1. gaseous Fe(CO)3(SMe2), name: tricarbonyl(dimethyl sulfide)iron: ωB97X-D3(BJ) (remark: a ground state's spin is unsure) iron–carbon distance (centre to ligand) 1.838 Å, iron–sulfur distance 2.317 Å, C–Fe–C angle 99 °, min ∠C-Fe-S 117 °, largest C–Fe–S bond angle 119 °
2. gaseous Fe(C6H6)⁻, quartet, anion of: (benzene)iron: ωB97X-D3(BJ) (remark: a ground state's spin is unsure) iron–carbon distance (centre to ligand) 2.121 Å
3. gaseous Fe(C6H6), name: (benzene)iron: ωB97X-D3(BJ) iron–carbon distance (centre to ligand) 2.069 Å
4. gaseous Fe(CO)4(PEt3): PBE0-D3(BJ) Fe-C bond distance, center to ligand 1.764 Å, Fe-P bond distance, center to ligand 2.224 Å, IAO net atomic charge on the central iron atom 0.44 e, Bader charge of the central Fe atom 0.61 e